Simulation summary

| Compound | Space group | System | Theory | Remark | Calculated direct gap E_g,dir [eV] | experimental value |
|---|---|---|---|---|---|---|
| silver sodium beryllium fluoride AgNaBeF4 | No. 173 | - | DFT (PBEsol) | - | 2.438 | - |
| ilmenite-type ZnTiO3 | R-3 | +0.8% uniaxial strain along [11-20] | DFT (PBE) | - | 3.062 | unstrained ZnTiO3 (R-3): band gap 3.06 eV |
| Y2O3 | R-3c | -0.75% biaxial strain in the (0001) plane | DFT (PBEsol) | - | 4.644 | unstrained Y2O3 (Ia-3): band gap 5.5 eV |
| beta-silicon nitride | - | - | HSE06 hybrid DFT | - | 6.023 | Si3N4 (c (cubic), Fd-3m): band gap 4.8 eV |
| indium aluminum gallium oxide InAlGa2O6 | No. 8 | - | DFT (PBE) | - | 2.118 | - |
| Ga4TeSe2S | - | 2D sheet | HSE06 hybrid DFT | - | 2.503 | - |
| ZrSi2C3 | P3m1 | - | SCAN | - | 0.319 | - |
| yttrium scandium nitride YSc2N3 | No. 164 | - | HSE06 hybrid DFT | doubtful: the step to a band edge, which was taken from another method's bands, may not hold here | 1.788 | - |
| Sn2SSe | No. 38 | - | HSE06@PBE | doubtful | 1.284 | - |
| Mg2ZnO3 | Immm | -2.4% biaxial strain in the (010) plane | GW (G0W0 from PBE) | - | 5.814 | - |
| GeSiO4 | No. 65 | - | GW (G0W0 from PBE) | - | 5.173 | - |
| BiSbAs2O10 | P-1 | -1% biaxial strain in the (100) plane | HSE06@PBE | - | 2.535 | - |